Simulation summary

a-InGaZnO4, O atom (bonded to 2 In, 1 Ga and 1 Zn; to 3 In, 1 Ga and 1 Zn without the defect; 2.33 Å from the defect) at an O vacancy (charge +2; the missing O was bonded to 3 In and 1 Ga; nearest metals Ga at 2.1 Å, In at 2.3 Å, In at 2.4 Å, In at 2.5 Å and Zn at 3.1 Å) by HSE06 on r2SCAN geometries (remark: such values missed their lab check; a learned potential made the glass; includes a lasting rearrangement of the glass) → electric quadrupole coupling constant C_Q of the O-17 nucleus -1.88 MHz
bare α-quartz SiO2(0001), closed by siloxane bridges, reaction HfCl4 → HfCl3* + Cl* (dissociative adsorption), A = 1.44 nm² per surface cell by transition-state theory on ωB97M-V//r2SCAN+rVV10 (remark: r2SCAN+rVV10 missed its lab check on barriers; a lower path may exist; may be largely strain; the saddle may be that of another motion) → log10 k (s⁻¹) for barrier crossing from the adsorbed state, 300 °C -23.0, log10 k (s⁻¹) for barrier crossing from the adsorbed state, 400 °C -17.8
Cu-containing (21-31) twin boundary (TB) in HCP Ru, occupying Ru lattice sites, 3.21 solutes per nm² by PBEsol + Landauer transport (remark: the same calculation in r2SCAN missed its lab check on pure metals' clean boundaries; may not be converged) → added area-specific resistance vs. the undoped boundary 0.064 fΩ m², Sharvin-corrected specific resistance 0.831 fΩ m², mean reflection coefficient for electrons 55.6 %, G/A (Landauer) 0.6689 ×10¹⁵ S/m²